Simulation summary

Task: estimate the PBE0-D3(BJ)/SMD//B3LYP-D4 result for the aqueous reaction between the OH⁻ anion and Si(OH)₃-H that breaks the Si–H bond (associative pathway, 3 additional explicit waters, etchant concentration 1 mol/L) (remark: this method missed its lab check).
Answer: Gibbs energy of the product complex relative to the separated reactants (25 °C) -89.0 kJ/mol